DFT results

Calculations on Ga₂InYCl₆ (R3, no. 146) with r2SCAN+rVV10 yield a volume of 28.5 Å^3/atom.
Calculations on Ag₄Mg₈Ba (I4/mmm, no. 139) with r²SCAN yield a stiffness matrix element C11 of 89.8 GPa, a stiffness matrix element C12 of 25.1 GPa, a stiffness matrix element C13 of 26.8 GPa, a stiffness matrix element C33 of 95.7 GPa, a stiffness matrix element C44 of 7.0 GPa and a stiffness matrix element C66 of 14.4 GPa.
With r²SCAN, we obtain for Pt₅Pa (F-43m, no. 216) a B0 of 239 GPa.
Calculations on RhNbSi (Pnma, no. 62) with HSE yield a computed E_gap of 0.00 eV.
With r²SCAN, we obtain for AuFeLa₂C (P4/mmm, no. 123) an average Bader volume per La atom of 22.1 Å3, an average Bader volume per Fe atom of 17.7 Å3, an average Bader volume per Au atom of 31.9 Å3 and an average Bader volume per C atom of 14.7 Å3.
With r2SCAN+U+rVV10, we obtain for Mn₂CuO₆ (P-31m, no. 162) a ⟨q_Bader⟩(Cu) of 1.40 e, a ⟨q_Bader⟩(Mn) of 2.00 e and a ⟨q_Bader⟩(O) of -0.90 e.
With r2SCAN shifted to the HSE06 gap, we obtain for NaNi2S3 (P-3m1) an ordinary refractive index at 589 nm of 4.03 and a refractive index nc at 589 nm of 3.37.
With HSE, we obtain for CsOsF6 (R-3) a computed E_gap of 3.83 eV.
Calculations on Sr2PdPtN (P4/mmm) with r²SCAN yield a Pd 4d orbital occupancy per atom of 9.8, an EF-referenced center of mass of the occupied Pd 4d partial DOS of -2.08 eV, a Pt 5d orbital occupancy per atom of 8.6, an EF-referenced center of mass of the occupied Pt 5d partial DOS of -3.97 eV, a N 2p orbital occupancy per atom of 4.4 and an EF-referenced center of mass of the occupied N 2p partial DOS of -4.68 eV.
With r²SCAN, we obtain for Nb₄CAs₂ (Pbam, no. 55) an E_form of -0.66 eV/atom.
Calculations on Pt₅Pd₂Zr (Fmmm, no. 69) with r²SCAN yield a volume of 15.7 Å^3/atom.
With r²SCAN, we obtain for petzite AuAg₃Te₂ an electron density-of-states effective mass of 0.53 m₀, an effective DOS Nc (T = 300 K) of 9.7e+18 cm^-3, an energy offset of the second conduction band from the first of 0.00 eV, a hole effective mass mp* of 0.75 m₀, a valence-band density-of-states effective mass of 5.6 m₀ and an effective DOS Nv (T = 300 K) of 3.3e+20 cm^-3.
With r²SCAN, we obtain for YRhCu4 (Cmmm) an average Bader volume per Y atom of 15.1 Å3, an average Bader volume per Rh atom of 20.2 Å3 and an average Bader volume per Cu atom of 13.4 Å3.
With r²SCAN, we obtain for GaSc₃Te₂ (C2/m, no. 12) a CIE L* of 68, a CIELAB a* of 0.00, a b* (CIELAB color) of 0.00 and a C* value in CIELAB color space of 0.00.
With r2SCAN+rVV10, we obtain for ZnC₄N₄H₂S₆ (Pbcn, no. 60) a computed Eg (direct) of 2.56 eV.
Calculations on Sn₄Au₆Ba (P-6, no. 174) with r²SCAN yield a DOS(EF) of 0.30 per eV per atom.